When a Ta atom (bonded to H and 5 Cl) of intact adsorbed TaCl5 on TiN(111) with a complete O monolayer at the would-be N positions and 1/3 ML of H bound to O (coverage 1.08 per nm²) is calculated with PBEsol ΔSCF on r2SCAN+rVV10 geometries (remark: not checked against measurements; an idealized termination; a bond of the surface opens; less sure for a transition metal in a compound), the Ta 4f7/2 BE shift from Ta with 5 bonded Cl neighbors in TaCl5 vapor (WF of the adsorbate-free surface added) is -4.78 eV. We ran r2SCAN on an interstitial He atom in orthorhombic disilicon dinitride oxide (Cmc21) (in the lowest form on its migration path) (remark: not checked against measurements) and found that its Ω_rel at q = 0 is 3.8 Å^3. When the band of the bend of CH bonded to two C and Co (mixed with the skeletal bend at CH bonded to two C and Co; the 6th highest in wavenumber of 6 such; 5 modes per cell) at the reacting site after the step CoCp(CO)2 → Co(C5H5)(CO)* + CO* on clean Ru(0001) (1.0 nm² cell) is calculated with PBEsol (remark: such values missed their lab check in r2SCAN+rVV10; the product may have lower forms), the harmonic band position averaged over modes with intensities as weights is 807 cm^-1. When Al on Hf's site next to S on O's site in monoclinic HfO2 (P21/c) (charge -1, on the O site with 4 Hf at 2.14 to 2.25 Å, atom: S with 1 Al at 2.24 Å, 3 Hf at 2.48 to 2.54 Å and 5 O at 2.72 to 2.85 Å, part of the defect) is calculated with r2SCAN ΔSCF (remark: such values missed their lab check, which had only other elements), the ΔE_B(S 2p) relative to S_O (q = 0) is 0.12 eV, the initial-state S 2p binding-energy shift with respect to the S_O defect with charge 0 is 0.02 eV and the final-state component of the S 2p CLS (vs. S_O with q = 0) is 0.10 eV. When an In atom (bonded to 6 O; 3.62 Å from the defect) at an O vacancy (charge +2; the missing O was bonded to 4 In; nearest metals In at 2.1 Å, In at 2.4 Å, In at 2.6 Å, In at 3.1 Å and In at 3.1 Å) in amorphous In-Zn-O with In:Zn = 5:1 is calculated with r2SCAN (remark: such values missed their lab check, which had only other elements; a learned potential made the glass), the ¹¹⁵In quadrupole coupling C_Q (eQV_zz/h) is -231 MHz and the η (EFG) is 0.40. We ran r2SCAN ΔSCF on r2SCAN+rVV10 geometries on a Hf atom (in C9H17HfN2; bonded to 2 N and 5 C, and to O of the surface) of reacted HfCp(NMe2)3 (split into C9H17HfN2 (on O) and C2H6N (on Sn)) on bare rutile SnO2(110) (coverage 0.78 per nm²) (remark: its lab check passed, but had no case like this; its calibration, in a metal, may not carry over; other products may be lower; less sure for a transition metal in a compound) and found that its Hf 4f7/2 binding energy (referenced to the vacuum level of the adsorbate-free surface, calibrated to one measured line) is 22.15 eV. When the band of the in-plane vibration of H bonded to three Mo (mixed with the up-and-down vibration of H bonded to three Mo; the higher in wavenumber of 2 such; one mode per cell) at the reacting site after the step H2O → OH* + H* (H2O dissociates at a bond to H) on Mo(110)-(2×1)-O with O in threefold hollows at half-monolayer coverage (1.1 nm² cell) is calculated with PBEsol (remark: such values missed their lab check in r2SCAN+rVV10; the product may have lower forms), the harm. freq. is 868 cm^-1. When an Ag atom occupying a Zn lattice site in zinc(II) selenide (net spin 1 μB at charge 0 and 0 μB at charge -1) is calculated with HSE06 (remark: such barriers missed their lab check, and real ones can be far lower), the hole capture barrier from Marcus theory (initial charge state -1) is 0.08 eV. We ran LDA + Landauer transport on the Mn-decorated Σ9 [1-10] (221) symmetrical tilt GB in CsCl-type NiAl (Mn on Al sites) (1.35 solute atoms per nm²) (remark: the same calculation in r2SCAN missed its lab check on pure metals' clean boundaries; a lower structure may exist; what a magnetic solute adds depends strongly on the functional; may not be converged) and found that its spin-up RA product is 2.13 fΩ m² and its spin-down resistance-area product is 2.17 fΩ m². When an O atom (bonded to 3 In and 1 Zn; 2.81 Å from the defect) at an O vacancy holding one H (charge -1; as H on metal; the missing O was bonded to 2 In and 2 Zn; nearest metals Zn at 1.9 Å, In at 2.2 Å, In at 2.3 Å, Zn at 2.3 Å and Zn at 3.0 Å) in amorphous mixed oxide of indium, gallium and zinc in the atomic proportions 3:1:1 is calculated with HSE06 on r2SCAN geometries (remark: such values missed their lab check; a learned potential made the glass; it may ionize in a larger cell; metals trap two of the electrons, and in HSE06 such forms are almost never as stable as charge +1), the ¹⁷O QCC (C_Q) is 3.29 MHz. We ran rev-vdW-DF2//r2SCAN+rVV10 on the reaction N-H* + Nb(OEt)5 → N-Nb(OEt)4* + EtOH (first ligand exchange) on β-Si3N4(0001) surface with 6.0 NH2/nm² and 6.0 NH/nm² (1.50 nm² cell) (remark: r2SCAN+rVV10 missed its lab check on barriers) and found that its E(TS) − E(adsorbed reactants) is 0.81 eV, its transition-state energy relative to the separated reactants is -0.33 eV, its ΔE‡_rev (adsorbed products → TS) is 0.15 eV and its overall activation energy (maximum energy increase from any state to any later state, including desorption) is 1.12 eV. When a ferroelectric Pca2_1 Hf0.5Zr0.5O2(001) film sandwiched between Ti-terminated TiN(111) electrodes under short-circuit conditions (8 cation planes thick, ordered alloy, rock-salt TiN strained to fit the film, abrupt single-domain model, polarization counted from cubic fluorite, with Nb in place of the metal of the electrode's first plane at its top interface) is calculated with LDA on r2SCAN+rVV10 geometries (remark: not checked against measurements; such voltages were far off in lab checks, mostly with the wrong sign), the V_built-in (top-electrode minus bottom-electrode electron barrier, zero electric displacement) is 0.60 V. We ran RPBE on the Ta vacancy neighboring a Zr atom occupying a Ta lattice site in rock-salt tantalum monocarbide (Fm-3m) (in the lowest form on its migration path) (remark: a rival form or path lies close; not checked against measurements) and found that its defect relaxation volume is 0.5 Å^3. When 2H-MoTe2 (P63/mmc) with Re on 3.12% of the Mo sites (4.1×10²⁰ cm⁻³) (bulk layered crystal, periodic array of neutral dopants, at the undoped r2SCAN+rVV10 lattice, site symmetry mm2, no spin-orbit coupling) is calculated with r2SCAN on r2SCAN+rVV10 geometries (remark: not checked against measurements; another form is close in energy, and other methods may prefer it), the net magnetic moment per dopant is 1 Bohr magnetons, the μ(Re) is 0.48 Bohr magnetons and the spin moment on the atoms adjacent to Re is 0.01 Bohr magnetons. When the O vacancy neighboring a N atom occupying an O lattice site in A-lanthanum(III) oxide (charge 0, spin 1/2, on the O site with 6 La at a mean 2.73 Å and the O site with 4 La at a mean 2.39 Å, about Cs symmetry, nucleus: La with 7 O at 2.35 to 2.75 Å, 3.82 Å from the atom with the most spin, mean of 2 alike) is calculated with r2SCAN on HSE06 geometries (remark: the isotropic part lacks core polarization), the isotropic hyperfine constant a_iso of ¹³⁹La is 11.0 MHz and the axial component T of the ¹³⁹La A-tensor (A∥ = a_iso + 2T) is 0.17 MHz. We ran LAK on r2SCAN geometries on an O atom (bonded to 2 Ga and 1 Zn at 1.83 to 1.92 Å) in amorphous In-Ga-Zn oxide (In:Ga:Zn = 2:3:1) (defect-free, quenched sample 4) (remark: such values missed their lab check; a learned potential made the glass) and found that its ¹⁷O QCC (C_Q) is 4.44 MHz. We ran r2SCAN on the Ni-F complex formed by replacing two Cu atoms with one Ni and one F in cubic copper (Fm-3m) (108-site supercell, 2.07 Å apart, on lattice sites 2.53 Å apart, sharing 4 host neighbours) (remark: this method missed its lab check on indium's pairs in Cu and Ag) and found that its binding energy E_b (positive values indicate an attractive interaction) is -0.107 eV. We ran r2SCAN on F-doped amorphous Ga-Zn-O (one F_O, Ga:Zn = 1:1) (charge +1, as a fluoride ion, with F bonded to Ga at 1.85 Å, Zn at 2.06 Å) (remark: a learned potential made the glass) and found that its largest harmonic vibrational wavenumber with only the defect atoms free to move is 477 cm^-1 and its Bader charge q_Bader of that F is -0.78 e. We ran HSE06 on HSE06+D3(BJ) geometries on an O atom (bonded to 3 Hf at 2.02 to 2.25 Å; 1.9 Å from the defect's centre; 4.9 Å into the amorphous HfO2 from the interface) at an O vacancy (charge +2; 5.1 Å into the amorphous HfO2 from the interface) in a stack of amorphous HfO2 on monolayer MoS2 (remark: one small model of the interface; includes a wider rearrangement of the stack) and found that its net charge on O from ground-state IAO population analysis is -0.79 e. We ran ωB97X-D3(BJ) on the gas-phase ligand exchange Ni(acac)2 + SiH3N(CH3)2 → Ni(N(CH3)2)(acac) + SiH3OC(CH3)(CHC(CH3)(O)) (acac: acetylacetonate) (remark: a ground state's spin is unsure) and found that its r(Ni–O) of the reacting bond in the first reactant is 1.93 Å, its Mayer bond order of the reacting Ni-O bond in the first reactant is 1.03 and its atomic charge of Ni in the first reactant from Hirshfeld population analysis is 0.42 e. We ran HISS on Ga_i point defect near the interface of a-HfO2 on a-In3GaZn2O8 (0.0 Å into the amorphous In3GaZn2O8 from interface 2, bonded to 4 O at charge +3, bonded to 1 Ga + 3 O at charge +1) (remark: one site in one model; one charge is only metastable; includes a wider rearrangement of the stack; not converged with the cell's size; the same calculation in HSE06 missed its lab check) and found that its E(+3/+2) − E_V, with E_V of amorphous In3GaZn2O8 is 4.62 eV. We ran r2SCAN on Ti migration by the vacancy mechanism in Ni3Si (Pm-3m) (on Ni's site, paired with a vacancy of Ni) (remark: not checked against measurements) and found that its E_b(solute–vacancy), with E_b > 0 for attraction is 0.19 eV. When a W atom occupying an In lattice site neighboring a Hf atom occupying an In lattice site in monoclinic IGZO (P2/m) (with its cations ordered, on the In site with 6 O neighbours at a mean 2.19 Å and the In site with 6 O neighbours at a mean 2.19 Å, net spin 1 μB at charge +3 and 2 μB at charge +2, in a metastable form at charge +2) is calculated with HSE06 + one-dimensional multiphonon theory (remark: the pair isn't bound at some charges; such values missed their lab check badly, and real capture can be far faster), the direct MPE electron capture cross section at 300 K (initial charge +3) is 1.8e-14 cm², the direct MPE electron capture cross section at 150 K (initial charge +3) is 9.4e-15 cm², the direct MPE electron capture cross section at 450 K (initial charge +3) is 2.2e-14 cm², the direct multiphonon electron capture coefficient at 300 K for the defect in charge state +3 is 4.2e-07 cm³/s and the E_a of the electron capture cross section around 300 K, defect initially in charge state +3 is 0.02 eV. When an O atom (neighbours Ga at 1.84 Å (which has 3 O), Ga at 1.93 Å (5 O), In at 2.10 Å (6 O); 4.67 Å from the defect) at an O vacancy holding one H (charge 0; as H on metal; the missing O was bonded to 1 In and 2 Ga; nearest metals Ga at 1.8 Å, In at 2.2 Å, Ga at 2.3 Å, Ga at 3.3 Å and Ga at 3.7 Å) in amorphous In-Ga-O with In:Ga = 1:2 is calculated with LAK on r2SCAN geometries (remark: a learned potential made the glass; this form is never the stable one in HSE06), the l = 0 component of the spin population in the atom's PAW augmentation sphere is 0.006 electrons and the p-projected spin density integrated over the atomic PAW sphere is 0.075 electrons. When an O atom (bonded to 3 In and 1 Zn; 3.44 Å from the defect) at interstitial H (charge -1; as a hydroxyl; nearest metals In at 2.2 Å, In at 2.5 Å, Zn at 2.5 Å, In at 2.9 Å and Zn at 3.2 Å) in amorphous In-Zn-O with In:Zn = 2:1 is calculated with r2SCAN (remark: not checked against measurements; a learned potential made the glass; it may ionize in a larger cell; metals trap two of the electrons, and in HSE06 such forms are almost never as stable as charge +1; without the cell's charged background, about 0.2 eV higher per unit of positive charge; with the core hole its sign may differ), the initial-state oxygen 1s core-electron binding energy minus its mean value in the film without defects is 0.20 eV and the initial-state chemical shift of the O 1s XPS binding energy from the same atom's defect-free value is -0.06 eV. When orthorhombic Nb5B6 (Cmmm) (averaged over orientations, single crystal with fully diffuse surfaces, with the a axis shorter than b) is calculated with PBEsol + a Boltzmann size-effect model (remark: not checked against measurements; its bulk resistivity comes from a calculation that missed its lab check), the resistivity of a 5 nm wide square wire at 295 K is 35.8 uOhm cm, the resistivity of a 10 nm wide square wire at 295 K is 23.3 uOhm cm, the resistivity of a 20 nm wide square wire at 295 K is 17.0 uOhm cm and the resistivity of a 50 nm wide square wire at 295 K is 13.3 uOhm cm. We ran r2SCAN+rVV10 on a gain peak (mostly the antisymmetric C-H stretch of CH3 bonded to C) in the infrared difference spectrum (after less before, reacting groups only, field normal to the surface, 20 cm-1 line width) of the step O-H* + Hf(NEt2)4 → O-Hf(NEt2)3* + HNEt2 on SiO2(101) (α-cristobalite, 4.9 single silanols/nm²) (1.6 nm² cell) (remark: not checked against measurements; the product may have lower forms) and found that its height-matched single-line IR intensity gained per simulation cell is 48 km/mol. When interstitial F next to interstitial O in zinc-blende SiGe (F-43m) (an ordered alloy, charge +1, Cs symmetry, local vibrational mode: the 2nd highest of 5, mainly a stretch of Si-F) is calculated with RPBE at r2SCAN's lattice, the harmonic vibrational frequency (64-site supercell, single k-point) is 645 cm^-1. When gaseous ScH(NMe2)2⁻ (doublet, anion of: bis(dimethylamido)hydridoscandium) is calculated with ωB97X-D3(BJ), the Sc partial atomic charge (Hirshfeld) is 0.05 e, the net Hirshfeld charge on the single-atom hydrogen ligand of the central scandium is -0.29 e, the Hirshfeld partial charge on each N(CH3)2 ligand is -0.38 e, the net Hirshfeld spin population at the Sc site is 0.90, the Hirshfeld ρ_s of the terminal H at the central Sc is 0.01 and the Hirshfeld spin population on each NMe2 ligand is 0.05. When adsorbed O3 on Rh(211) with preadsorbed O at 7.5 atoms/nm² (1.07 nm² cell) is calculated with rev-vdW-DF2 (remark: this method missed its lab check on clean surfaces; a stray imaginary mode, so a lower structure may lie near; an adsorbed state may be short-lived; it may split as it lands), the energy of adsorption (negative = exothermic) is -2.01 eV and the adsorption energy relative to that on the clean surface (positive = destabilized) is 1.04 eV. When a (100)-oriented orthorhombic palladium monosilicide surface (Pnma) (MnP-type structure, axes b < a < c, 16.7 Å slab, a corrugated cut whose sides interlock by 0.03 Å, with Pd outermost on both sides, reconstructed in a cell of 6.13 × 6.91 Å, for the Si atom 0.44 Å below the outermost atom) is calculated with r2SCAN, the partial charge from Bader analysis is 0.26 e and the shortest Si-Si interatomic distance is 2.437 Å. When the transition state for conversion of SiCl3OH and H2O into SiCl2(OH)2 and HCl by homogeneous vapor-phase protonolysis (singlet path) is calculated with ωB97X-D3(BJ), the length of the forming H–Cl bond is 1.82 Å and the H–Cl Mayer bond order (forming bond) is 0.29.